Calculated properties

formula & symmetry & theory & atomic volume [Å^3/atom] \\
\hline
CsTl2GaF6 & #166 & DFT-r2SCAN & 20.9 \\